[DFT (LDA)] SrMgBiI (strontium magnesium bismuth iodide) (R-3m), two-dimensional crystal, 1 layer thick (remark: doubtful: it includes the strain energy of another functional's geometry): formation energy from the elements = -1.13 eV per atom
[DFT-PBEsol] La2YCu3O6 (lanthanum yttrium copper oxide) (C2/m), (110) surface, 3.6 Å slab: average nearest-neighbor distance ⟨dNN⟩ = 1.885 Å, extent of the slab's atomic coordinates along the surface normal = 2.484 Å, shortest interatomic distance = 1.775 Å
[DFT-r2SCAN] Pt-Cu compound Pt2Cu (R-3m), (10-11) surface, 11.6 Å slab: work function = 5.54 eV
[DFT-r2SCAN] BaRuO3 (barium ruthenium oxide) (P63mc): a-axis lattice constant = 5.753 Å, lattice parameter c = 5.075 Å, D_calc = 6.538 g/cm^3, average nearest-neighbor distance ⟨dNN⟩ = 2.162 Å, mean separation ⟨d⟩ between barium and its 9 closest neighbors = 2.877 Å
[DFT-PBEsol] Rh-In compound RhIn2 (I4/mcm), (101) surface, 8.6 Å slab (remark: doubtful: the cells may differ in a second way, such as a distortion that only some of them made, so their differences needn't come from the stated change): surface energy σ = 1.06 J/m^2
[DFT-r2SCAN] Pd-Al compound PdAl2 (Fm-3m), lithium substitutional on palladium, 1 in every 8 substituted: ΔE_sub = 2.69 eV
[DFT-PBEsol] Ni4Cu (I4/m): V/N = 10.5 Å³ per atom
[TM] Pd-Ni-Sn compound Pd2NiSn4 (R-3m), (10-11) surface, 10.8 Å slab: work function = 4.39 eV
[SCAN+rVV10] SrHf14Si9 (strontium hafnium silicide) (C2/m), pair in the middle configuration (remark: doubtful: it includes the strain energy of another functional's geometry): defect pairing energy (negative when pairing is favourable) = 0.052 eV
[HISS] Ca3Mg3Pd5AuGa6 (C2/m), close pair: density of states within about 0.4 eV of the Fermi energy = 0.325 states/eV per atom
[BLYP] Rb2PdH4 (rubidium palladium hydride) (P42/mnm): Hill-averaged shear modulus GH = 4.91 GPa, aggregate Young's modulus Y (VRH) = 12.81 GPa, single-crystal elastic constant C11 = 18.39 GPa, single-crystal elastic constant C12 = 10.07 GPa, single-crystal elastic constant C13 = 6.10 GPa, single-crystal elastic constant C33 = 17.97 GPa
[DFT-HSE06] LiCNS (Pnma), (010) surface, 9.1 Å slab: surface energy σ = 0.09 J/m^2
[DFT-r2SCAN] YScCSe (P63mc), neutral yttrium interstitial, 32-atom simulation cell: density of states within about 0.4 eV of the Fermi energy = 0.259 states/eV per atom
[BEEF-vdW] Ga7P6As (R3m), neutral copper interstitial defect, 42-atom supercell, referenced to the pure elements (remark: doubtful: it includes the strain energy of another functional's geometry): E_f = 2.40 eV
[DFT-r2SCAN] SrAl2As2 (R-3m), Ge substituting for Al, 1 in 14: a-axis lattice constant = 4.065 Å, lattice parameter c = 26.09 Å, mean dopant–neighbour distance over the 4 closest atoms = 2.606 Å, change in cell volume per atom = 0.382 %
[DFT-HSE06] rhombohedral BaCeO3 (R-3c): calculated minimum direct energy gap = 4.133 eV; vs experiment: BaCeO3 (Pnma): optical gap = 3.1 eV (powder, onset of absorption edge, air-annealed, optical transmission)
[DFT-HSE06] Rh-Ni-Al compound Rh3NiAl6 (P3m1), (11-20) surface, 6.2 Å slab: work function = 4.64 eV
[DFT (LDA)] CaMgHg2As2 (calcium magnesium mercury arsenide) (P1) (remark: doubtful: it includes the strain energy of another functional's geometry): enthalpy of mixing ΔH_mix from the C2/m end members CaHgAs and MgHgAs = 40.51 meV atom⁻¹
[PET-OMat-S (machine-learned potential)] FeCo2 (P-3m1), (11-20) surface, 7.9 Å film: surface energy σ = 2.25 J/m^2
[DFT-PBEsol] ScSe (P63/mmc), S substituting for Se (site 1 of 2), 1 in 16: ΔE_sub = -0.80 eV
[DFT-PBEsol] Mn3Sb2 (manganese antimonide) (R-3m): density of states within about 0.2 eV of the Fermi energy = 0.589 states/eV per atom, spin polarization P close to the Fermi level = -25.01 %, Hill-averaged shear modulus GH = 67.55 GPa, aggregate Young's modulus Y (VRH) = 172.4 GPa, single-crystal elastic constant C11 = 263.4 GPa, single-crystal elastic constant C12 = 103.8 GPa
[r2SCAN+SOC] Zr-In compound Zr5In3 (Cmmm): density of states within about 0.4 eV of the Fermi energy = 0.899 states/eV per atom
[HISS] K2CdCl4 (potassium cadmium chloride) (C2/m), (100) surface, 17.2 Å slab: calculated minimum direct energy gap = 5.948 eV
[DFT-r2SCAN] Ca-Ni-Al compound CaNi5Al7 (Imm2): density of states within about 0.4 eV of the Fermi energy = 0.450 states/eV per atom